First-principles data

* MnCoSe₂ [P4̄m2, No. 115]: LDA (remark: doubtful) electronic DOS in a window of about ±0.2 eV centered on the Fermi energy 1.034 states/eV per atom, Fermi-surface average of vF 1.497 10⁵ m/s, spin polarization near EF -38.15 %, maximum atom-resolved spin moment 2.051 Bohr magnetons
* Sr₃Mg₂Au₃Sn [Amm2, No. 38], (010) facet, 20.2 Å thin film: HSE electronic DOS in a window of about ±0.2 eV centered on the Fermi energy 0.502 states/eV per atom
* ordered Ta₀.₈Nb₀.₂W [P4/mmm, No. 123], (110) facet, 9.1 Å thin film: r2SCAN+SOC electronic DOS in a window of about ±0.2 eV centered on the Fermi energy 0.721 states/eV per atom
* CrRh₂, thin (001)-oriented layer, thickness t ≈ 11 Å: r²SCAN (remark: doubtful) electronic DOS in a window of about ±0.2 eV centered on the Fermi energy 1.025 states/eV per atom, spin polarization near EF 33.10 %, maximum atom-resolved spin moment 3.393 Bohr magnetons
* Y₃AuAl₃Ge₂ [P6̄2m, No. 189]: r²SCAN electronic DOS in a window of about ±0.2 eV centered on the Fermi energy 0.462 states/eV per atom
* La₃GeS₂ [Immm, No. 71], (100) facet, 8.5 Å thin film: r²SCAN electronic DOS in a window of about ±0.2 eV centered on the Fermi energy 0.541 states/eV per atom
* Mg4Pd2Ag3 [P-3m1], (10-10) surface, 11.7 Å film: r2SCAN+D3(BJ)-ATM electronic DOS in a window of about ±0.2 eV centered on the Fermi energy 0.368 states/eV per atom
* CaMgAu₂ [R3̄m, No. 166], (112̄0) facet, 4.7 Å thin film: HSE electronic DOS in a window of about ±0.2 eV centered on the Fermi energy 0.374 states/eV per atom
* TiCoSi₄ [R3̄m, No. 166], (112̄0) facet, 9.0 Å thin film: r²SCAN electronic DOS in a window of about ±0.2 eV centered on the Fermi energy 0.485 states/eV per atom
* Sc₂Cu₂Bi [P4/mbm, No. 127]: LDA electronic DOS in a window of about ±0.2 eV centered on the Fermi energy 0.469 states/eV per atom
* La₄Sn₂O [I4/mmm, No. 139], (100) facet, 12.1 Å thin film: HSE12s electronic DOS in a window of about ±0.2 eV centered on the Fermi energy 0.972 states/eV per atom
* CoPd₃Ni₄ [I4/mmm, No. 139]: SOGGA electronic DOS in a window of about ±0.2 eV centered on the Fermi energy 1.434 states/eV per atom, spin polarization near EF -73.27 %, maximum atom-resolved spin moment 1.956 Bohr magnetons
* NbMnIrAl [F4̄3m, No. 216], (110) facet, 4.3 Å thin film: GGA-PBEsol electronic DOS in a window of about ±0.2 eV centered on the Fermi energy 1.023 states/eV per atom, spin polarization near EF -32.69 %, maximum atom-resolved spin moment 2.443 Bohr magnetons
* AuCd-type MoPt, (110) facet, 7.0 Å thin film: r²SCAN electronic DOS in a window of about ±0.2 eV centered on the Fermi energy 0.928 states/eV per atom
* MnNi2Zn [I4/mmm]: r²SCAN electronic DOS in a window of about ±0.2 eV centered on the Fermi energy 0.355 states/eV per atom, Fermi-surface average of vF 6.576 10⁵ m/s, spin polarization near EF -6.46 %, maximum atom-resolved spin moment 3.619 Bohr magnetons
* Ti6CO2 [Pnnm], (001) surface, 8.9 Å film: GGA-PBEsol electronic DOS in a window of about ±0.2 eV centered on the Fermi energy 0.867 states/eV per atom